Calculated properties

Q: What does DFT (PBEsol) give for Sb2TiScO6 (space group Pmm2)?
A: The density is 5.375 g/cm³, the mean distance to the nearest neighbour is 1.969 Å, the lattice constant a is 3.778 Å, the lattice constant b is 7.549 Å, the lattice constant c is 4.683 Å and the mean distance from the Sc site to its 5 nearest neighbours is 2.044 Å.